First-principles data

[PET-MAD-S 1.6 (machine-learned potential)] hexagonal CoAuSe2 (space group P63/mmc, #194), using the AuCoS2 cell parameters: softest optical mode frequency at q = 0 (negative if unstable) = -33.64 cm⁻¹